Relaxed structures from a DFT study of a Si dangling bond (backed by three Si) near the interface of HfSiO4 on Si(001)

They can include metastable forms and reference structures, such as a clean host or a free molecule. Learned potentials proposed many of the starting structures, and made any amorphous part.

A reaction's end (ClH4Hf19O88Si123, net moment 1 μB), relaxed in HSE06:
235
Lattice="10.8885 0 0 0 10.8885 0 -1.2979 0.0441 32.6726" pbc="T T T"
O 1.195 3.954 0.1
O 3.598 6.833 0.097
O 9.251 1.445 0.167
Si 4.826 5.786 0.447
Si 0.246 5.242 0.474
Si 5.623 10.264 0.464
Si 8.107 2.516 0.64
Si 7.427 8.677 0.648
Si 10.35 0.362 0.71
Si 2.552 7.939 0.737
Si 2.276 2.905 0.768
Si 9.324 4.203 1.74
Si 6.48 1.259 1.772
Si 6.448 6.893 1.803
Si 3.843 4.172 1.916
Si 3.84 9.547 1.865
Si 9.184 9.593 1.903
Si 1.039 1.432 2.061
Si 1.1 6.748 2.072
Si 7.887 5.513 3.093
Si 2.468 0.018 3.238
Si 5.192 2.708 3.155
Si 10.556 8.196 3.23
Si 7.85 0.052 3.288
Si 10.575 2.871 3.295
Si 5.123 8.172 3.285
Si 2.504 5.452 3.392
Si 6.561 4.112 4.497
Si 3.806 1.41 4.577
Si 9.219 1.453 4.604
Si 9.188 6.842 4.567
Si 1.078 9.55 4.572
Si 6.495 9.558 4.621
Si 1.077 4.127 4.686
Si 3.818 6.854 4.699
Si 10.61 0.061 5.911
Si 5.216 5.456 5.935
Si 5.143 0.051 5.957
Si 2.442 2.736 5.977
Si 7.874 2.798 5.952
Si 10.573 5.516 5.957
Si 2.42 8.224 5.985
Si 7.861 8.196 5.959
Si 1.069 1.385 7.326
Si 6.513 1.422 7.294
Si 3.819 4.125 7.287
Si 9.236 4.144 7.326
Si 6.526 6.829 7.335
Si 1.048 6.865 7.315
Si 3.784 9.589 7.335
Si 9.246 9.583 7.27
Si 7.88 0.047 8.627
Si 2.441 5.495 8.624
Si 2.425 0.047 8.702
Si -0.289 2.769 8.67
Si 5.167 2.783 8.653
Si 7.887 5.49 8.703
Si -0.299 8.236 8.653
Si 5.15 8.208 8.675
Si 3.813 1.438 10.008
Si 9.21 1.403 10.01
Si 1.102 4.142 10
Si 6.507 4.127 10.046
Si 3.768 6.848 10.022
Si 9.244 6.885 10.026
Si 1.056 9.56 10.04
Si 6.536 9.581 10.013
Si 5.178 0.08 11.347
Si -0.258 5.521 11.335
Si -0.323 0.039 11.357
Si 7.847 2.741 11.395
Si 2.483 2.81 11.366
Si 5.138 5.504 11.382
Si 2.417 8.2 11.401
Si 7.878 8.222 11.401
Si 1.092 1.411 12.617
Si 9.252 4.152 12.634
Si 6.484 6.865 12.743
Si 3.818 9.609 12.674
Si 6.477 1.399 12.808
Si 3.829 4.151 12.795
Si 1.061 6.836 12.781
Si 9.226 9.591 12.773
Si -0.24 2.792 13.913
Si 2.435 0.075 13.982
Si 7.856 5.44 14.013
Si 2.451 5.496 14.15
Si -0.318 8.205 14.124
Si 5.155 8.3 14.091
Si 7.837 0.024 14.16
Si 5.143 2.779 14.214
Si 9.287 1.489 15.268
Si 1.062 4.065 15.396
Si 9.1 6.862 15.393
Si 1.135 9.598 15.372
Si 3.658 1.413 15.486
Si 6.608 4.101 15.538
Si 3.788 6.949 15.463
Si 6.501 9.563 15.619
Si 5.676 6.048 16.414
Si -0.49 5.336 16.543
Si -0.157 0.224 16.559
Si 8.358 2.997 16.801
Si 7.368 7.681 16.822
Si 2.706 8.566 16.811
Si 4.878 10.814 16.803
Si 2 2.458 16.872
O 9.394 4.213 17.185
O 0.877 1.292 17.318
O 3.841 9.652 17.483
H 9.963 10.367 17.584
O 0.306 6.205 17.652
O 5.344 0.813 18.106
O 8.236 2.1 18.128
O 2.071 8.213 18.274
O 2.371 2.946 18.367
H 5.984 5.644 18.39
O 7.659 7.742 18.423
Cl 6.882 4.963 19.105
Hf 0.57 7.159 19.308
O 3.149 0.606 19.618
Si 4.777 0.973 19.607
O -0.324 0.394 19.841
O 9.899 8.508 19.789
Hf 3.188 9.387 19.924
Hf 8.856 1.674 19.974
Hf 1.532 2.057 19.987
O 9.808 5.836 20.006
O -0.083 3.227 20.145
O 4.128 7.691 20.079
O 5.063 2.418 20.244
O 7.51 0.354 20.296
O 4.244 5.012 20.272
Hf 8.186 7.208 20.294
O 1.256 9.173 20.345
O 1.905 6.251 20.355
Si -0.247 9.789 20.523
O 5.199 10.509 20.464
O 8.399 3.563 20.579
Si 9.779 4.355 20.758
Si 3.472 6.354 20.76
Si 4.219 3.588 21.033
O 2.689 3.118 21.122
O 7.566 8.924 21.226
Si 6.624 10.317 21.424
O 7.024 6.231 21.73
O 1.38 0.904 21.891
O 9.338 1.598 22.124
O 3.168 9.739 22.063
O -0.631 9.858 22.082
O -0.829 4.721 22.313
O 3.611 6.581 22.33
O 9.275 7.309 22.308
O 4.899 3.858 22.511
O 6.926 0.513 22.646
O 5.737 9.212 22.603
Si 2.658 0.269 22.728
O 3.818 1.329 22.945
Si 8.016 1.62 23.13
Si 9.681 6.021 23.215
Hf 7.349 7.966 23.162
Hf -0.19 0.351 23.326
O 7.325 3.056 23.379
Hf 6.568 5.011 23.363
Hf 4.151 8.171 23.369
O 5.745 6.947 23.931
O 8.282 5.837 24.054
O 2.103 7.984 24.064
O 1.841 10.875 24.11
Hf 4.567 2.661 24.212
O 0.043 6.221 24.191
O 8.899 0.951 24.361
O 7.888 9.076 24.649
Si 1.346 6.814 24.907
O 5.66 1.283 25.036
O -0.233 10.002 24.979
O 5.623 4.358 25.182
O 2.43 5.647 25.229
O 3.977 9.214 25.198
O 3.012 3.105 25.343
Hf 1.742 9.424 25.748
Hf 8.851 10.273 25.804
Si 2.526 4.375 26.222
O 0.971 7.669 26.227
Si 5.911 1.082 26.594
Si 4.521 9.273 26.725
O 7.44 0.64 26.922
O 1.074 4.258 26.949
O -1.069 1.16 26.968
O 5.644 8.172 27.1
O 5.047 10.735 27.117
Hf 5.711 4.412 27.23
O 1.201 10.637 27.227
O 5.658 2.484 27.316
O 8.97 9.146 27.428
O 3.591 4.597 27.456
O 3.152 9.104 27.551
O 7.625 4.724 27.748
Si 0.198 0.77 27.833
O 1.114 2.009 28.42
Hf 8.4 1.086 28.679
O 5.173 6.141 28.659
Si 5.785 7.647 28.651
Hf 0.592 4.09 28.791
O 9.563 3.208 28.885
Si 8.463 8.882 28.926
Si 8.644 4.597 28.993
O 7.366 7.68 29.032
O 3.517 0.84 29.092
O -0.924 5.603 29.076
O -0.599 0.295 29.197
O 7.839 10.262 29.479
Si 2.29 1.69 29.6
O 5.256 3.809 29.556
O 4.886 8.554 29.617
Hf 3.674 5.035 29.717
O 1.614 5.71 29.654
Hf 3.339 9.777 29.694
O 7.179 2.073 29.792
O -1.097 8.502 29.844
O 2.396 3.303 29.903
O 1.601 8.784 29.946
O 7.726 4.547 30.336
Si 6.555 3.396 30.435
Hf 0.172 7.015 30.412
O 1.556 0.673 30.635
Hf 0.177 10.101 30.761
O 3.964 5.388 31.605
O 3.844 10.27 31.589
O -0.949 6.106 31.742
O 6.121 3.193 31.969
H 6.559 8.321 31.954
O 0.404 8.426 32.073
O -1.047 10.79 32.077
H 1.675 2.249 32.344

A reaction's end (ClH4Hf19O88Si123, net moment 1 μB), relaxed in HSE06:
235
Lattice="10.8885 0 0 0 10.8885 0 -1.2979 0.0441 32.6726" pbc="T T T"
O 1.181 3.953 0.11
O 3.593 6.833 0.102
O 9.247 1.445 0.177
Si 4.822 5.786 0.438
Si 0.239 5.249 0.469
Si 5.615 10.266 0.461
Si 8.103 2.518 0.639
Si 7.42 8.68 0.648
Si 10.347 0.36 0.709
Si 2.546 7.941 0.735
Si 2.267 2.906 0.77
Si 9.315 4.209 1.738
Si 6.47 1.264 1.768
Si 6.438 6.896 1.8
Si 3.834 4.178 1.913
Si 3.831 9.552 1.864
Si 9.175 9.597 1.903
Si 1.03 1.435 2.063
Si 1.091 6.753 2.07
Si 7.875 5.517 3.091
Si 2.457 0.02 3.238
Si 5.181 2.712 3.152
Si 10.545 8.2 3.23
Si 7.838 0.058 3.284
Si 10.564 2.876 3.292
Si 5.112 8.176 3.282
Si 2.493 5.457 3.389
Si 6.545 4.12 4.496
Si 3.792 1.418 4.575
Si 9.203 1.461 4.599
Si 9.172 6.849 4.566
Si 1.062 9.557 4.571
Si 6.48 9.565 4.616
Si 1.063 4.135 4.682
Si 3.803 6.862 4.695
Si 10.591 0.069 5.91
Si 5.197 5.465 5.935
Si 5.128 0.058 5.954
Si 2.425 2.744 5.975
Si 7.857 2.806 5.951
Si 10.558 5.523 5.955
Si 2.404 8.231 5.983
Si 7.843 8.205 5.958
Si 1.048 1.397 7.323
Si 6.493 1.433 7.29
Si 3.796 4.138 7.286
Si 9.218 4.153 7.323
Si 6.504 6.842 7.333
Si 1.029 6.875 7.311
Si 3.765 9.6 7.33
Si 9.223 9.595 7.268
Si 7.858 0.061 8.631
Si 2.415 5.505 8.631
Si -0.321 8.246 8.649
Si 2.405 0.059 8.699
Si -0.31 2.779 8.675
Si 5.145 2.794 8.651
Si 7.867 5.501 8.7
Si 5.126 8.222 8.679
Si 9.185 1.419 10.014
Si 3.786 1.454 10.002
Si 6.486 4.141 10.038
Si 1.072 4.156 10.009
Si 3.74 6.863 10.023
Si 9.222 6.896 10.019
Si 1.031 9.574 10.03
Si 6.508 9.6 10.014
Si -0.348 0.048 11.362
Si 5.146 0.105 11.355
Si 2.461 2.825 11.378
Si 7.821 2.76 11.405
Si -0.294 5.534 11.354
Si 5.118 5.516 11.381
Si 2.379 8.216 11.406
Si 7.857 8.233 11.396
Si 1.062 1.425 12.615
Si 9.201 4.181 12.659
Si 6.459 6.886 12.731
Si 3.782 9.628 12.661
Si 6.442 1.432 12.814
Si 3.81 4.171 12.796
Si 1.025 6.853 12.79
Si 9.198 9.596 12.768
Si -0.272 2.813 13.933
Si 2.4 0.086 14
Si 7.803 0.034 14.146
Si 7.802 5.465 14.064
Si 5.123 8.323 14.07
Si 5.131 2.826 14.249
Si 2.458 5.546 14.154
Si -0.369 8.206 14.155
Si 9.244 1.489 15.252
Si 1.066 4.101 15.363
Si 9.017 6.895 15.446
Si 1.106 9.59 15.375
Si 3.635 1.443 15.473
Si 3.852 6.946 15.458
Si 6.555 4.17 15.624
Si 6.471 9.57 15.585
Si -0.198 0.225 16.549
Si -0.498 5.359 16.543
Si 8.338 3.003 16.821
Si 5.573 5.991 16.782
Si 2.712 8.553 16.8
Si 4.861 10.833 16.789
Si 1.965 2.477 16.871
Si 7.268 7.726 16.922
O 9.464 4.153 17.122
O 0.84 1.311 17.25
O 3.826 9.673 17.436
O 0.304 6.222 17.636
H 9.929 10.386 17.59
H 4.715 5.627 17.925
O 5.348 0.813 18.089
O 8.248 2.094 18.131
O 2.088 8.206 18.262
O 2.342 2.939 18.362
O 7.661 8.084 18.441
Cl 7.166 5.319 18.845
Hf 0.605 7.136 19.326
O 3.168 0.612 19.616
Si 4.8 0.971 19.601
O -0.302 0.378 19.843
O 9.935 8.483 19.78
Hf 8.873 1.676 19.988
Hf 1.558 2.071 20.032
O 9.881 5.833 20.027
Hf 3.21 9.392 19.953
O 4.173 7.71 20.055
O 5.103 2.414 20.229
O -0.068 3.216 20.157
Hf 8.18 7.184 20.212
O 7.521 0.358 20.297
O 4.35 5.021 20.266
O 1.987 6.224 20.309
O 1.279 9.15 20.354
Si -0.23 9.769 20.517
O 5.214 10.504 20.455
O 8.414 3.539 20.608
Si 3.549 6.355 20.728
Si 9.785 4.348 20.765
Si 4.282 3.598 21.018
O 2.743 3.145 21.11
O 7.581 8.909 21.214
Si 6.646 10.3 21.413
O 7.044 6.214 21.724
O 1.405 0.916 21.904
O 9.356 1.574 22.137
O 3.186 9.743 22.069
O -0.602 9.844 22.079
O -0.81 4.704 22.323
O 3.65 6.594 22.301
O 9.297 7.297 22.298
O 4.939 3.85 22.507
O 6.944 0.486 22.648
O 5.75 9.195 22.593
Si 2.68 0.27 22.74
O 3.842 1.328 22.947
Si 8.027 1.596 23.136
Hf 7.382 7.946 23.125
Si 9.704 6.015 23.208
Hf -0.177 0.336 23.327
Hf 6.603 5.008 23.338
O 7.326 3.024 23.397
Hf 4.19 8.154 23.376
O 5.773 6.93 23.927
O 8.309 5.823 24.052
O 2.131 7.975 24.064
O 1.858 10.87 24.116
Hf 4.614 2.656 24.206
O 0.067 6.215 24.186
O 8.911 0.925 24.368
O 7.911 9.046 24.635
Si 1.371 6.803 24.902
O 5.673 1.257 25.041
O -0.214 9.983 24.982
O 5.648 4.352 25.185
O 2.456 5.636 25.224
O 3.993 9.21 25.21
O 3.051 3.096 25.337
Hf 1.756 9.414 25.742
Hf 8.86 10.242 25.793
Si 2.554 4.361 26.212
O 0.998 7.654 26.227
Si 5.927 1.068 26.598
Si 4.535 9.271 26.734
O 7.453 0.609 26.92
O 1.099 4.242 26.939
O -1.058 1.149 26.965
O 5.662 8.174 27.114
O 5.052 10.734 27.137
Hf 5.732 4.404 27.215
O 1.217 10.623 27.231
O 5.698 2.475 27.319
O 8.98 9.124 27.428
O 3.61 4.584 27.456
O 3.171 9.091 27.567
O 7.641 4.728 27.747
Si 0.21 0.758 27.827
O 1.123 1.999 28.419
Hf 8.412 1.077 28.669
O 5.185 6.134 28.661
Si 5.796 7.64 28.661
Hf 0.607 4.084 28.777
O 9.578 3.208 28.878
Si 8.471 8.873 28.926
Si 8.659 4.594 28.99
O 7.375 7.671 29.048
O 3.517 0.829 29.105
O -0.909 5.601 29.076
O -0.59 0.285 29.192
O 7.852 10.256 29.478
Si 2.291 1.683 29.605
O 5.267 3.798 29.56
O 1.626 5.706 29.646
O 4.896 8.54 29.634
Hf 3.689 5.025 29.704
Hf 3.346 9.76 29.684
O 7.2 2.064 29.799
O -1.088 8.497 29.846
O 2.402 3.297 29.901
O 1.603 8.777 29.949
O 7.741 4.54 30.335
Si 6.57 3.388 30.431
Hf 0.182 7.01 30.401
O 1.549 0.679 30.647
Hf 0.179 10.099 30.759
O 3.963 5.387 31.602
O 3.838 10.264 31.59
O -0.944 6.109 31.74
O 6.129 3.194 31.967
H 6.554 8.325 31.956
O 0.403 8.428 32.074
O -1.049 10.787 32.08
H 1.665 2.25 32.346
